Calculated properties

According to PBEsol, NaHCl2 (C2/m) has a volume per atom of 23.0 Å³ per atom.
According to rVV10, a neutral Se-on-Pd antisite (Se_{Pd}) (next to 6 Se) in Pd₃Se₄ (R3̄m) (28-atom supercell) has a near-Fermi-level density of states (DOS, window half-width ≈ 0.4 eV) of 0.484 states/eV per atom.
According to HSE06, the (101̄0) face of Y₃AsS₂ (P3̄m1) (10.2 Å thick) has a near-Fermi-level density of states (DOS, window half-width ≈ 0.2 eV) of 0.352 states/eV per atom.
At the SCAN+rVV10 level, the (010) face of PbSn₅Te₆ (C2/m) (13.4 Å thick) shows an EA of 4.11 eV.
At the BEEF-vdW level, W₂Rh₃Co₃ (P6̄m2) shows a near-Fermi-level density of states (DOS, window half-width ≈ 0.4 eV) of 0.726 states/eV per atom, a spin polarisation in the vicinity of the Fermi level of -8.19 % and a maximum spin magnetic moment on a single atom of 0.642 μB.
According to HSE06, neutral interstitial Zn (Znᵢ) in Sr₄Zn (I4/mmm) (25-atom supercell) has a near-Fermi-level density of states (DOS, window half-width ≈ 0.4 eV) of 0.880 states/eV per atom.
According to PBEsol, the (010) face of In₂AlSb₃ (Imm2) (13.5 Å thick) has an EA of 3.93 eV.
At the r2SCAN level, substitutional Cl on the F site (Cl_{F}) (site 2 of 3) in Ba₂F₅ (Ibam) (10% Cl-doped) shows a near-Fermi-level density of states (DOS, window half-width ≈ 0.4 eV) of 0.328 states/eV per atom.
At the SevenNet-0 (machine-learned potential) level, substitutional Cu on the Sn site (Cu_{Sn}) in NaCl-type stannous selenide (1-in-16 replacement) shows a substitution energy of 0.51 eV.
According to PBEsol, Li2AuSn2 (I41/amd) has a calculated band gap of 0.00 eV.
According to BLYP, ordered Sr₁.₅Ca₀.₅Zn (P4/mmm) has a near-Fermi-level density of states (DOS, window half-width ≈ 0.4 eV) of 0.825 states/eV per atom.
According to HISS, a neutral vacancy on the Au sublattice (V_{Au}) in NbRuAu (Cmcm) (36-atom supercell) has a near-Fermi-level density of states (DOS, window half-width ≈ 0.4 eV) of 0.312 states/eV per atom.
According to PBEsol, the (010) face of Hf₂ZrTiN₂ (Amm2) (7.5 Å thick) has a near-Fermi-level density of states (DOS, window half-width ≈ 0.2 eV) of 0.868 states/eV per atom.
At the HISS level, the (100) face of Ca₂ZrO₄ (Pbam) (5.7 Å thick) shows an ionisation energy of 6.53 eV.
At the BEEF-vdW level, a neutral vacancy on the Ta sublattice (V_{Ta}) (next to 2 Au and 12 Ta) in Ta₃Au₂ (I4/mmm) (supercell of 25 atoms, under tantalum-rich conditions) (remark: doubtful: it includes the strain energy of another functional's geometry) shows a defect formation energy of 2.93 eV.
At the HSE12 level, a neutral vacancy on the Se sublattice (V_{Se}) (site 3 of 5) in Ga₄Al₄Te₃Se₅ (P3m1) (48-atom supercell) shows a calculated largest E_g near the Fermi energy of 0.992 eV and a calculated energy gap between occupied and unoccupied states of 0.992 eV.